DFT results

H_i in a-In-Al-O (In:Al = 2:1), mean across sites; HISS (remark: a learned potential made the glass; not checked against measurements; only 6 of 12 sites gave a value; in r2SCAN it would probably ionise first at most sites; a larger cell would probably lower r2SCAN's barrier at some sites); lowest single-hop barrier (charge -1, from H on metal to a hydroxyl): 1.22 eV
V_O in amorphous In-Ge-O (In:Ge = 5:1 at. ratio), mean across 10 O positions with 4-fold coordination by In; HSE (remark: a learned potential made the glass; not checked against measurements); lowest single-hop barrier (charge +2, the vacancy moves): 0.54 eV
F_i in a-In-Ga-Zn-O (In:Ga:Zn = 3:1:1), mean over 5 sites with 2 In around the defect's anion; HSE (remark: a learned potential made the glass; not checked against measurements; a lower hop is often missed; one hop doesn't show how mobile it is); lowest single-hop barrier (charge -1, F moves to another place): 0.84 eV
Cl_i in a-In-Zn-O (In:Zn = 1:1), mean across sites; DD-PBE0 (remark: a learned potential made the glass; not checked against measurements; a lower hop is often missed; one hop doesn't show how mobile it is); lowest single-hop barrier (charge -1, Cl moves to another place): 1.45 eV
H_i in a-In-Ga-Sn-O (In:Ga:Sn = 1:1:1), mean across sites; HISS (remark: a learned potential made the glass; not checked against measurements; in r2SCAN it would probably ionise first at some sites); lowest single-hop barrier (charge -1, H moves among the metals): 0.78 eV
interstitial O in amorphous In-Ga-Zn oxide (In:Ga:Zn = 4:2:3), mean over sites; HISS (remark: a learned potential made the glass; not checked against measurements; it may sooner change its charge at some sites; a lower hop is often missed; the sites that gave a value needn't be typical); lowest single-hop barrier (charge -2, the spare oxide ion moves on): 0.70 eV
an O vacancy holding one H in amorphous Al-Sn-Zn oxide (Al:Sn:Zn = 1:2:4), mean over sites; HSE (remark: a learned potential made the glass; not checked against measurements); lowest single-hop barrier (charge +1, from H on metal to a hydroxyl): 1.27 eV; lowest single-hop barrier (charge +1, H moves among the metals): 1.61 eV
single hydrogen atom at an oxygen vacancy site in amorphous In-Sn-Zn oxide, cation ratio In:Sn:Zn = 3:1:2, mean across sites; DD-PBE0 (remark: a learned potential made the glass; not checked against measurements; only 6 of 12 sites gave a value; in r2SCAN it would probably ionise first at some sites); lowest single-hop barrier (charge +1, H moves among the metals): 1.28 eV
interstitial F in amorphous In-Ga-Zn oxide (In:Ga:Zn = 4:1:1), mean over sites; HISS (remark: a learned potential made the glass; not checked against measurements; a lower hop is often missed; one hop doesn't show how mobile it is); lowest single-hop barrier (charge -1, F moves to another place): 1.02 eV
molecule of N2 occupying an interstice of the amorphous InGaZnO4 network, void-adjacent site average; HSE06 (relaxed in HSE06) (remark: a learned potential made the glass; not checked against measurements; a lower hop is often missed; one hop doesn't show how mobile it is); lowest single-hop barrier (charge 0, N2 moves to another place): 1.67 eV
an O vacancy in amorphous In-Mg oxide (In:Mg = 5:1), mean over sites; HISS (remark: a learned potential made the glass; not checked against measurements); lowest single-hop barrier (charge +2, the vacancy moves): 0.66 eV
F_i in a-In-Ga-Zn-O (In:Ga:Zn = 2:2:1), mean over 4 sites with 3 In around the defect's anion; HSE (remark: a learned potential made the glass; not checked against measurements; a lower hop is often missed; one hop doesn't show how mobile it is); lowest single-hop barrier (charge -1, F moves to another place): 0.78 eV